First-principles data

Task: estimate the r²SCAN+rVV10 result for Hf0.5Zr0.5O2 in the tetragonal P42/nmc structure with Er replacing 6.25% of the cations, charge-balanced by vacancies on 1.56% of the O sites (clamped to the polar phase's (001) plane at 0% biaxial strain, in its own lowest orientation, one quasi-random Hf15Zr15Er2O63 cell) (remark: the tetragonal cell is distorted, and is tetragonal only on average).
Answer: mean Bader net atomic charge on erbium 2.23 e, mean Bader net atomic charge on hafnium 2.73 e, mean Bader net atomic charge on zirconium 2.69 e and mean Bader net atomic charge on oxygen -1.36 e